First-principles data

hexagonal magnesium diboride, (112̄0) facet, 9.1 Å film
functional: DFT (LDA)
avg. NN distance rNN: 1.913 angstrom
geometric slab thickness excluding atomic radii: 7.802 angstrom
shortest interatomic distance: 1.565 angstrom

ordered Sc₀.₅Al₀.₅N (space group Pmmn)
functional: DFT-r2SCAN
theoretical energy gap: 1.29 eV

Sn3PtS6Se2 (space group P1), I substituting for Se (next to 1 Pt and 2 Sn), 1 in 4
functional: LAK
theoretical largest gap near EF: 1.354 eV
theoretical ε(lowest unoccupied) − ε(highest occupied): 0.000 eV

Ru2Pt2NiAl5 (space group P4mm), neutral Pt vacancy (next to 8 Al, 5 Pt and 1 Ru), 40-atom cell, from the pure elements
functional: DFT-PBEsol
remark: doubtful: it includes the strain energy of another functional's geometry
formation energy E_f: 1.98 eV

GaAlS₃ (space group C2/m), (100) facet, 22.7 Å film
functional: DFT-PBEsol
avg. NN distance rNN: 2.286 angstrom
geometric slab thickness excluding atomic radii: 20.65 angstrom
shortest interatomic distance: 2.231 angstrom

ordered W₀.₅Mo₀.₅Se₁.₅Te₀.₅ (space group P3m1), neutral Mo vacancy (next to 3 Se and 3 Te), 36-atom cell
functional: DFT (LDA)
remark: doubtful
total magnetic moment per cell: 0.124 μB
highest spin magnetic moment among all atomic sites: 0.020 μB

naquite (iron monosilicide), P replacing Si, 25% P
functional: DFT-PBEsol
unit cell dimension a: 4.415 angstrom
avg. dopant–NN distance (13 neighbors): 2.541 angstrom
change in average atomic volume: -0.578 %

ordered Ge₀.₅Si₀.₅O₂ (space group Cmmm), neutral O vacancy (next to 2 Ge and 1 Si), under -1.5% of biaxial strain in the (001) plane ({001} on the underlying tetragonal axes), 24-atom cell
functional: PBE+D3(BJ)
theoretical largest gap near EF: 2.231 eV
theoretical ε(lowest unoccupied) − ε(highest occupied): 2.231 eV

ordered Ge₀.₇₅Sn₀.₂₅ (space group P3̄m1), (101̄0) facet, 10.8 Å film, hydrogen-capped
functional: DFT-HSE06
conduction band minimum below the vacuum level: 3.69 eV

ordered Ba₀.₅Sr₀.₅ZrO₃ (space group P4/mmm)
functional: rigid-ion Morse (force field)
volume: 14.6 Å³/atom

AgInI4 (space group P2/m), neutral H interstitial, 24-atom cell, from the pure elements
functional: PET-OMat-S+D3(BJ) (machine-learned potential)
formation energy E_f: 0.75 eV

BiSbSe₂Te (space group P2/m)
functional: SevenNet-0+D3(BJ) (machine-learned potential)
formation energy from the elements: -0.29 eV/atom